Computed values

monoclinic MnFe3(PO4)4 (Pm) by r²SCAN+U → electron density-of-states effective mass 3.2 m0, Nc at 300 K 1.4e+20 per cm³, energy of the next same-spin conduction band above the lowest conduction band 0.68 eV, valence-band hole effective mass 1.7 m0, density of states effective mass of holes 2.5 m0, effective DOS Nv (T = 300 K) 9.7e+19 per cm³
tetragonal ScMgTi2N (P4/mmm) by r2SCAN meta-GGA → calculated Eg 0.00 eV
Ti2TaZn (P4/mmm) by r2SCAN meta-GGA → avg. Bader vol. (Ti) 12.1 Å³, avg. Bader vol. (Ta) 22.0 Å³, avg. Bader vol. (Zn) 18.6 Å³
monoclinic Ba5PdAg2 (C2/c) by r2SCAN meta-GGA → volume per atom 42.7 Å^3/atom